Computed values

| compound | symmetry | case | method | remark | result |
|---|---|---|---|---|---|
| gas-phase reaction Pt(acac)2 + H2 → PtH(acac) + Hacac | - | acac: acetylacetonato | ωB97M(2)//PBE0-D3(BJ) | not checked against measurements; the saddle lies below the separated products; oxidative addition wasn't searched | ΔH^‡ at 298 K for one step, referenced to isolated reactants 140.4 kJ mol⁻¹ |
| amorphous InGaZnO4 (cooled at 270 K/ps) | - | In atom (bonded to 6 O; 3.64 Å from the defect) at an O vacancy holding one H (charge +1; as H on metal; the missing O was bonded to 1 In and 2 Zn; nearest metals Zn at 1.8 Å, In at 2.2 Å, Zn at 2.3 Å, In at 2.8 Å and Ga at 3.1 Å) | DFT-r2SCAN | such values missed their lab check, which had only other elements; a learned potential made the glass; includes a lasting rearrangement of the glass; the sign means little, as η is near 1 | ¹¹⁵In nuclear quadrupole coupling constant (C_Q) -172 MHz; asymmetry parameter of the nuclear quadrupole interaction 0.96 |
| bixbyite indium sesquioxide | - | Zn(In), charge 0, spin 1/2, on the In site with 6 O at a mean 2.19 Å, about C2 symmetry, nucleus: O with 1 Zn at 2.10 Å and 3 In at 2.22 to 2.42 Å, with the most spin, mean of 2 alike | PBEsol on HSE06 geometries | a lower, rearranged state exists | isotropic hyperfine parameter a for ¹⁷O -31.2 MHz; A_dip(¹⁷O) (A∥ = A_iso + 2A_dip) -50.6 MHz; ¹⁷O quadrupole coupling constant -5.80 MHz; site spin magnetisation (Voronoi-cell integration) 0.335 electrons |
| HF-mediated Si–N bond cleavage in the Si(NHSiH3)3-NH2 cluster model of SiN_x in water | - | 3 added explicit waters, c(etchant) = 1 mol/L, along the associative path | ωB97M-V/SMD//B3LYP-D4 | this method missed its lab check | electronic energy ΔE of the prereaction complex referenced to the free reactants -58.9 kJ mol⁻¹; ΔE‡_el (separated reactants → TS1, Si-F bond formation) -54.1 kJ mol⁻¹; electronic energy of the adduct intermediate relative to the separated reactants -118.2 kJ mol⁻¹; electronic energy of the second saddle point (Si-N breaking) relative to the separated-reactant asymptote -79.3 kJ mol⁻¹; electronic energy of the exit-channel complex relative to the separated-reactant asymptote -126.3 kJ mol⁻¹ |
| an isolated pair of neutral Ti and Re atoms | - | lowest electronic state found, spin-unrestricted | scalar-relativistic r2SCAN | spin-contaminated, so the true ground state's may differ | 2M_S at R = 2 Å 1 |
| amorphous Ta2O5 surface bearing 4.7 OH groups per nm² | - | bis(ethylcyclopentadienyl)ruthenium adsorbed on a full inhibitor layer of acetylacetone (enol) (bound by Hacac + OH* → C5H7O2* + H2O; 3.1 per nm²), A = 1.27 nm² per cell | rev-vdW-DF2//r2SCAN+rVV10 | not checked against measurements; crowded by its periodic images; one patch of a glass that a learned potential made; the slab has a lower form | adsorption energy of the intact molecule, negative when bound -0.80 eV |
| gas-phase reaction B(NMe2)(OiPr)2 → B(OiPr)2 + NMe2 | - | - | a collision-limit estimate on PBE0-D3(BJ) | not checked against measurements | upper-bound log10 k(p→∞) at 200 °C, with k in s⁻¹ -29.3; upper-bound log10 k(p→∞) at 300 °C, with k in s⁻¹ -20.6; upper-bound log10 k(p→∞) at 400 °C, with k in s⁻¹ -14.5 |
| the reaction BH2OC(CF3)(CHC(CF3)(O))* → BHOC(CF3)(CHC(CF3)(O))* + H* on Ru(0001) | - | - | RPBE//rev-vdW-DF2 | not checked against measurements | reaction energy with each species adsorbed separately -0.28 eV |
| CH3NCH2 adsorbed on Si-terminated C54-TiSi2(111) | - | - | detailed balance with unit sticking on optB88-vdW//rev-vdW-DF2 | the same calculation in rev-vdW-DF2 missed its lab check on binding energies | log10 of the rate constant for desorption in s⁻¹ at 200 °C 0.6; log10 of the rate constant for desorption in s⁻¹ at 300 °C 3.6; log10 of the rate constant for desorption in s⁻¹ at 400 °C 5.7 |
| unsupported (100) nanosheet comprising 6 cationic layers of orthorhombic Pca21-ZrO2 | - | polar c axis, 2 NH substituting for O per face in a 26 Å² surface cell | r2SCAN+rVV10 | not checked against measurements | effective coordination number in cation layer 1 from the surface, averaged over both faces 4.9; effective coordination number in cation layer 2 from the surface, averaged over both faces 6.5; effective coordination number in cation layer 3 from the surface, averaged over both faces 6.7 |
| Ni2Al3 | P-3m1 | Ni-rich by 0.2 at.% | PBEsol + dilute-defect thermodynamics | the same calculation in r2SCAN missed its lab check on diffusion in compounds | apparent activation energy for diffusion parallel to c by the Al vacancy mechanism at 300 °C, formation and migration energies combined 3.54 eV; apparent activation energy for diffusion parallel to c by the Ni vacancy mechanism at 300 °C, formation and migration energies combined 3.86 eV |
| BaSn5 | P6/mmm | at the r2SCAN equilibrium geometry | DFT-HSE06 | - | ⟨vF⟩ 12.1 ×10⁵ m/s |
| amorphous SiO2 with 4.1 OH per nm² | - | reaction O-H* + Ru(cymene)(chd) → O-Ru(cymene)(chd·H)* (Ru(cymene)(chd) = (1,3-cyclohexadiene)(p-cymene)ruthenium) at a full inhibitor layer of bis(dimethylamino)dimethylsilane (bound by SiMe2(NMe2)2 + H* → SiC4H12N* + C2H7N; 2.1 per nm²), 1.45 nm² cell | r2SCAN+rVV10 | an unconfirmed saddle; one patch of a glass that a learned potential made; the slab has a lower form | QTAIM charge of the reacting O atom at the transition state -1.56 e; QTAIM charge of the reacting H atom at the transition state 0.08 e; QTAIM charge of the reacting Ru atom at the transition state 0.82 e; QTAIM charge of the reacting C atom at the transition state 0.00 e |
| amorphous oxide with a metal composition of In:Ga:Zn = 2:1:1 | - | Ga atom (neighbours O at 1.78, 1.79 and 1.82 Å; H at 1.71 Å; nearest metal In at 3.14 Å; 1.71 Å from the defect) at an O vacancy holding one H (charge +1; as H on metal; the missing O was bonded to 3 In and 1 Ga; nearest metals In at 2.0 Å, Ga at 2.0 Å, In at 2.7 Å, In at 3.3 Å and Ga at 3.6 Å) | r2SCAN ΔSCF | not checked against measurements; a learned potential made the glass; without the cell's charged background, about 0.2 eV higher per unit of positive charge | Ga 2p chemical shift in binding energy, referenced to the average of all Ga sites in the defect-free film -0.08 eV |
| reaction cyclo[CH(SiCl3)CHCHCHCH]* → cyclo[CH(SiCl2)CHCHCHCH]* + Cl* on Ni/Si-terminated NiSi(010) (axes b < a < c) | - | - | harmonic transition-state theory on rev-vdW-DF2 | this method missed its lab check on barriers | log10(k1/s⁻¹), forward step, T = 200 °C -1.7; log10(k1/s⁻¹), forward step, T = 300 °C 0.9; log10(k1/s⁻¹), forward step, T = 400 °C 2.8; common logarithm of the rate constant of the back reaction in s⁻¹ per site, at 300 °C and unit coverages -8.0; log10 γ at 300 °C, γ = reaction probability per gas-surface collision 0.0 |
| the aqueous cleavage of the Si-Si bond of Si(OSiH3)(SiH3)2-SiH3 (a cluster model of silicon under its native oxide) by water | - | 3 further explicit waters, in pure water, associative path | ωB97M-V/SMD//B3LYP-D4 | this method missed its lab check; in ωB97M-V/SMD it lies below a neighboring minimum, so is no barrier from that side | Gibbs energy ΔG of transition state 3 (involving 3 hydrogen transfers) at 25 °C referenced to the reactants at infinite separation 100.0 kJ mol⁻¹ |
| amorphous TiO2 surface bearing 4.1 OH groups per nm² | - | reaction OH* + Hacac → acac* + H2O (Hacac = acetylacetone (enol)), A = 1.46 nm² per cell | HSE06-D3(BJ)//r2SCAN+rVV10 | not checked against measurements; one patch of a glass that a learned potential made | reaction energy to the adsorbed products, relative to the separated reactants -1.27 eV; overall energy change of reaction from isolated reactants to isolated products -0.06 eV; E(separated products) − E(separated reactants), with the surface annealed -0.49 eV; desorption energy of the gaseous by-product 1.22 eV |
| tetragonal (P42/nmc) ZrO2 with Gd on 12.5% of the cation sites, Ti on 6.25% of the cation sites and compensating vacancies on 3.12% of the O sites | - | stress-free, one quasi-random Zr26Gd4Ti2O62 cell | DFT-PBEsol | the same calculation in r2SCAN+rVV10 missed its lab check; the tetragonal cell is distorted, and is tetragonal only on average; the cell is held, and may deform if free | average low-frequency dielectric constant at constant strain 35.8; minimum principal static dielectric constant (clamped, constant strain) 28.7; middle principal static relative permittivity at fixed strain 31.5; largest principal static dielectric constant at fixed strain 47.2 |
| RuO3(ads) on RuAl(100) with Al termination | - | - | rev-vdW-DF2 | this method missed its lab check | adsorbate binding energy (negative = attractive) -6.58 eV; formation energy with Ru(s), H2O(g) and H2(g) as reference states -0.52 eV |
| aqueous conversion of [Si(C2HO4)(OH)3(H2O)] (trigonal bipyramidal, singlet, ligand bound by 1 carboxyl O, protonated at carboxyl O) to [Si(C2HO4)(OH)3] (tetrahedral, singlet, ligand bound by 1 carboxyl O, protonated at carboxyl O) | - | balanced by liquid water; ligand, in any protonation state: oxalate | ωB97M-V/SMD//B3LYP-D4 with 12 explicit outer waters and a learned potential's vibrations | not checked against measurements; unsure by about 10 kJ/mol | ΔG° at 25 °C 8.0 kJ mol⁻¹ |
| Ge | P63/mmc | extrinsic stacking fault on (0001), repeated every 56 Å | DFT-r2SCAN | not checked against measurements; a shift away from the gap comes only from the repetition | calculated bandgap narrowing -0.028 eV; valence band maximum relative to that of the perfect crystal -0.020 eV; conduction-band-edge shift with respect to the defect-free crystal, ΔE_CBM 0.008 eV |
| YFCl⁺ + Cl + 2e⁻ channel in electron ionization of gaseous YFCl2 | - | - | B2GP-PLYP-D3(BJ)//ωB97X-D3(BJ) | not checked against measurements | 0 K thermochemical limit for the reaction 11.81 eV |
| W(110), with half a layer of O in threefold hollows (2×1) | - | aniline adsorbed, 1.13 nm² cell | optB88-vdW//r2SCAN+rVV10 | not checked against measurements | adsorption energy of the intact molecule, negative when bound -1.31 eV |
| a-InZnO (In:Zn = 1:5) | - | Zn atom (bonded to 4 O; 3.57 Å from the defect) at an O vacancy holding one H (charge +1; as H on metal; the missing O was bonded to 3 In; nearest metals In at 2.1 Å, In at 2.2 Å, In at 2.9 Å, In at 3.5 Å and Zn at 3.6 Å) | DFT-r2SCAN | such values missed their lab check; a learned potential made the glass | ⁶⁷Zn quadrupolar coupling constant C_Q 15.6 MHz; asymmetry parameter of the nuclear quadrupole interaction 0.52 |
| OH/H-terminated Si(100)-(2×1) (one of each per dimer, all OH on the same side of the dimer row) | - | band of the Si-O stretch of O bonded to Hf and Si (mixed with the Hf-O stretch of O bonded to Hf and Si; one mode per cell) at the reacting site after the step O-H* + HfCl4 → O-HfCl3* + HCl, in-plane cell area of 1.2 nm² | DFT-PBEsol | not checked against measurements; the product may have lower forms; rough, from few k-points | IR intensity per cell summed over both in-plane directions 450 km/mol |
| α-aluminium oxide | R-3c | P(Al), charge -3, spin 1/2, about C1 symmetry, nucleus: Al with 6 O at 1.83 to 1.98 Å, 4.49 Å from the atom with the most spin | DFT-HSE06 | this charge is never the stable one; the isotropic part lacks core polarization | ²⁷Al principal hyperfine constant Aii (smallest in magnitude) 17.9 MHz; aluminum-27 A-tensor principal value ranked second by magnitude 18.1 MHz; aluminum-27 A-tensor principal value with the largest magnitude 21.6 MHz |
| clean (0001) surface of the β polymorph of Si3N4 | - | band of the rock of CH3 bonded to N (the 2nd highest in wavenumber of 3 such; 6 modes per cell) at the reacting site after the step Hf(NEtMe)4 → Hf(NEtMe)3* + NEtMe*, in-plane cell area of 1.5 nm² | r2SCAN+rVV10 | the product may have lower forms | relative weight of the specified vibration in the band 49 % |
| (0 0 1)//(-2 2 1) asymmetric tilt boundary between CsCl-type NiAl grains misoriented by 70.5° about [110] | - | - | DFT-r2SCAN | - | ΔV/A 0.26 Å; minimum Al-Al distance 2.60 Å; minimum Al–Ni separation 2.35 Å; minimum Ni-Ni distance 2.43 Å |
| calcium disilicide | R-3m | Si–vacancy pair on the Ca sublattice | r2SCAN + transition-state theory with r2SCAN vibrations | this method missed its lab check on diffusion in compounds; a lower path may exist | base-10 logarithm of the point-defect diffusivity (cm²/s) at 300 °C for migration within the basal plane -9.4 |
| F interstitial in 1:1:4 (In:Ga:Zn) amorphous In-Ga-Zn oxide | - | fluoride site at q = -1, bond lengths F–Zn 2.07 and 2.48 Å, F–In 2.16 Å, EF at the CBM, referenced to ½F2 | DD-PBE0 | a learned potential made the glass; not checked against measurements; one site in one model | ΔEf (charge -1) -3.84 eV |
| third intermediate in the aqueous cleavage of the Ge-O bond of Ge(OH)3-OSiH3 (a cluster model of SiGe's oxide) by two HF | - | 3 further explicit waters, etchant at 1 mol/L, its parts already together, associative path; at this point: adduct | ωB97M-V/SMD//B3LYP-D4 | - | Wiberg bond index (WBI) for the Ge-O bond to the departing group 0.63; q_IAO(central Ge) 1.76 e; leaving O atom charge (IAO) -1.00 e |
| a C dangling bond (backed by three Si) near the interface of SiO2 on the polar faces of 4H-SiC | - | 0.9 Å into the 4H-SiC from interface 2, the C face, (000-1), of 4H-SiC against SiO2 | DFT-HSE06 | one site in one model | total spin magnetisation in charge state -1 0.00 Bohr magnetons; d_min of the C atom (bond to Si, q = -1) 1.785 Å; IAO charge on the carbon atom (q = -1) -1.20 e |